Formula  System  Functional  Remark  Vertical ionization energy [eV]  Adiabatic ionization potential [eV]  VEA [eV]  Adiabatic EA [eV]  Vertical detachment energy of the anion [eV]
gaseous TaF4Cl  name: chlorotetrafluorotantalum  B2GP-PLYP-D3(BJ)//ωB97X-D3(BJ)  not checked against measurements  12.98  11.29  0.82  1.42  2.10